{"formula": "Fe", "sg": "Fm-3m, No. 225", "case": "spin polarisation off", "xc": "r2SCAN+rVV10", "near-Fermi-level density of states (DOS, window half-width ≈ 0.4 eV) [states/eV per atom]": 1.596, "ΔE relative to the FM-initialized calculation [meV per Fe atom]": 625.4}
{"formula": "Ti2CN", "sg": "P3m1", "case": "+1.2% uniaxial strain along [0001]", "xc": "DFT-PBE", "near-Fermi-level density of states (DOS, window half-width ≈ 0.4 eV) [states/eV per atom]": 0.318, "energy difference ΔE with respect to the unstrained lattice [meV per atom]": 1.806, "uniaxial stress (+ tensile, − compressive) [GPa]": 5.306}
{"formula": "FeSe", "sg": "Cmme, No. 67", "case": "under an applied pressure of 1 GPa", "xc": "DFT (LDA)", "near-Fermi-level density of states (DOS, window half-width ≈ 0.4 eV) [states/eV per atom]": 0.602, "maximum local spin moment [Bohr magnetons]": 1.570}
{"formula": "Hf3NbO8", "sg": "P-4m2, No. 115", "case": "-1.6% isotropic strain within the (110) plane", "xc": "DFT (r2SCAN)", "remark": "doubtful: the average over energy may be far from the value at the Fermi level itself, and can even change the other way", "near-Fermi-level density of states (DOS, window half-width ≈ 0.4 eV) [states/eV per atom]": 0.257}
{"formula": "MoSTe", "sg": "P3m1, No. 156", "case": "(0001) in-plane biaxial strain of +1.5%, no out-of-plane cell relaxation", "xc": "rev-vdW-DF2", "near-Fermi-level density of states (DOS, window half-width ≈ 0.4 eV) [states/eV per atom]": 0.128}
{"formula": "NbSSe", "sg": "P3m1, No. 156", "case": "+0.8% isotropic strain within the (0001) plane", "xc": "DFT-PBEsol", "remark": "doubtful", "near-Fermi-level density of states (DOS, window half-width ≈ 0.4 eV) [states/eV per atom]": 0.696}
{"formula": "ZrNbN2", "sg": "Pmma", "xc": "LAK", "near-Fermi-level density of states (DOS, window half-width ≈ 0.4 eV) [states/eV per atom]": 0.395}
{"formula": "HfZr2Ti3N6", "sg": "P3m1, No. 156", "case": "(11-20) in-plane biaxial strain of +1%, no out-of-plane cell relaxation", "xc": "DFT-PBE", "near-Fermi-level density of states (DOS, window half-width ≈ 0.4 eV) [states/eV per atom]": 0.395, "energy difference ΔE with respect to the unstrained lattice [meV per atom]": 3.923, "mean in-plane normal stress in the tension-positive convention [GPa]": 5.892}